DFT results

Ru<sub>4</sub>IrNi<sub>2</sub> (space group P3m1, #156), Pt dopant on a Ru site (PtRu) (site 5 of 8), 12.5% Pt / r2SCAN / electronic density of states near the Fermi level (within about 0.4 eV) 1.160 states/eV per atom
InGaSb2 (space group I-42d), (110) surface, 11.2 Å film / PBEsol / computed E<sub>g</sub> (direct) 0.507 eV; vs observed: bulk Ga0.5In0.5Sb (alloy, F-43m): band gap 0.34 eV
Sc6IrAg5 (space group Cmmm), (010) surface, 14.3 Å film / r2SCAN+D3(BJ)+SOC / computed E<sub>g</sub> 0.0 eV
Ni<sub>6</sub>ZnSn (space group P-6m2, #187) / r2SCAN / a-axis lattice constant 5.148 Å / c lattice constant 4.125 Å
V3Te2 (space group I4/mmm), Se substituting for Te, 1 in 10 / rVV10 / energy of substitution -0.8 eV
YWN<sub>3</sub> (0 1 0) surface (space group C2/m, #12), 5.3 Å film / HSE12s / ionization potential 5.7 eV
Mg<sub>2</sub>LaAs<sub>2</sub>, (10-11)-oriented film, about 10 Å thick (on the ordered crystal's own axes), with Bi for the outermost As / PBEsol / electronic density of states near the Fermi level (within about 0.2 eV) 0.556 states/eV per atom
V4MnAl (space group P4/mmm), Nb substituting for V (next to 4 Al, 1 Mn and 9 V), 1 in 16 / HSE03 / electronic density of states near the Fermi level (within about 0.4 eV) 0.829 states/eV per atom